According to r²SCAN+rVV10, monolayer h-BN contacted by Ti (11-20) has a unrelaxed work of separation of 1.254 J/m², a spacing of 2.20 Å, a work function of the contact of 3.313 eV and a change of vacuum level on adding the sheet of -0.314 eV.

At the r2SCAN level, a substitutional Sn impurity (Ge or Si site) at the Si₀.₅Ge₀.₅-on-Si(110) interface (0.6×10¹⁴ cm⁻²) (remark: the alloy is an ordered stand-in) shows a segregation energy (from the interior of Si) of -0.01 eV, a segregation energy (from the interior of Si0.5Ge0.5) of -0.02 eV and a shift of the band offsets (Si0.5Ge0.5 less Si) of 0.00 eV.